Computed values

| crystal | system | theory | remark | passivation reaction energy (negative if exothermic) exchanging atoms with α-rhombohedral B and graphite (Fermi level at mid-gap of 4H-SiC) [eV] |
|---|---|---|---|---|
| B substituting for the C atom at a dangling-bond site (three Si back bonds) near the interface between SiO2 and the polar faces of 4H-SiC | 1.0 Å into the 4H-SiC from its (000-1) carbon-face interface with SiO2 (interface 2) | HSE | one site in one model; not checked against measurements | 0.97 |